{"formula": "CsCaHCl2", "sg": "P4/mmm, no. 123", "xc": "HSE06", "bulk elastic modulus [GPa]": 25}
{"formula": "ordered Hf0.25Zr0.25Ti0.5N", "sg": "P4mm, no. 99", "xc": "PBEsol", "bulk elastic modulus [GPa]": 273}
{"formula": "LiFeHf2O6", "sg": "R3, no. 146", "xc": "PBEsol", "bulk elastic modulus [GPa]": 139}
{"formula": "ordered Sn0.75Si0.25O2", "sg": "P3, no. 143", "xc": "rigid-ion Morse (force field)", "bulk elastic modulus [GPa]": 50}
{"formula": "Zr2Co3Al", "sg": "P6_3/mmc, no. 194", "xc": "PET-OMat-S (machine-learned potential)", "bulk elastic modulus [GPa]": 160}
{"formula": "ordered Al0.5In0.25Ga0.25Te0.25Se0.25S0.5", "sg": "Pm, no. 6", "xc": "r²SCAN", "bulk elastic modulus [GPa]": 34}
{"formula": "Hf2FeCu", "sg": "P4/mmm, no. 123", "xc": "PET-OMat-S (machine-learned potential)", "bulk elastic modulus [GPa]": 135}
{"formula": "B2NP", "sg": "P-4m2, no. 115", "xc": "PBEsol", "bulk elastic modulus [GPa]": 237}